DFT results

Calculations on an Al atom (bonded to 2 C and Cl, and to F of the surface) of intact adsorbed AlMe2Cl on amorphous Al2O3 with 7.2 F per nm² (coverage 0.90 per nm²) with r²SCAN on r²SCAN+rVV10 geometries (remark: one small patch, and a learned potential made the glass; the surface is metastable, as it has a lower form; a bond of the surface opens) yield a Bader charge on Al in the ground state of 2.33 e, a final-state Bader charge of Al, including the core-hole charge of 2.44 e and an adsorbate Bader electron gain in the core-hole state (overstates charge transfer) of 0.12.